| formula | space group | system | lab value | functional | remark | result |
|---|---|---|---|---|---|---|
| C15 Al2Y | - | neutral Y antisite on the Al site (Y_Al), 24 atoms/cell | - | SCAN | - | density of electronic states g(E) within roughly 0.4 eV on either side of the Fermi level 0.512 states/eV per atom |
| tetragonal HfH2 | - | (100) slab, film thickness 6.9 Å | - | optB88-vdW | - | density of electronic states g(E) within roughly 0.2 eV on either side of the Fermi level 0.325 states/eV per atom |
| zincblende ZnS | F-43m | - | band gap 3.54 eV (β, 300 K) | PBE+D3(BJ)+SOC | - | calculated Eg 2.33 eV |
| AlGaInP3 | P3m1 | - | - | PET-OMAD-S+D3(BJ) (machine-learned potential) | without LO-TO splitting | highest phonon wavenumber at q = 0 (without LO–TO splitting) 443 cm⁻¹ |
| RbCsTeSe4 | Cm | - | - | DFT-PBEsol | - | average distance between Rb and its 10 nearest neighbours 3.657 Å; average distance between Cs and its 10 nearest neighbours 3.661 Å |
| Ba3SrZr4O12 | Pm | - | - | DFT-PBE | - | calculated Eg 3.35 eV |
| ε-FeSi | P2_13 | (001) slab, film thickness 8.8 Å | - | DFT (LDA) | doubtful: it includes the strain energy of another functional's geometry | surface formation energy 2.84 J m-2 |
| Ga4AsSb3 | Cm | (010) surface, 4.3 Å film | - | HSE06+D3(BJ) | - | conduction band minimum below the vacuum level 3.64 eV |
| ordered Mg0.5Zn0.5O | P3m1 | (11-20) slab, film thickness 8.2 Å | - | DFT-PBE | - | surface formation energy 1.10 J m-2 |
| AgMg | P4/mmm | Au-on-Ag substitution (Au_Ag), (001)-oriented, in-plane biaxial strain of +1.5%, 1 of 16 sites doped | - | optB88-vdW | - | density of electronic states g(E) within roughly 0.4 eV on either side of the Fermi level 0.302 states/eV per atom |
| anti-rutile Ti2N | - | neutral missing N atom (V_N), N-rich case, periodic cell with 24 atoms | - | DFT-r2SCAN | - | formation energy E_f 4.63 eV |
| WNbSe4 | P-3m1 | Cr-on-W substitution (Cr_W), 1 in every 6 substituted | - | r2SCAN+rVV10 | - | density of electronic states g(E) within roughly 0.4 eV on either side of the Fermi level 0.391 states/eV per atom |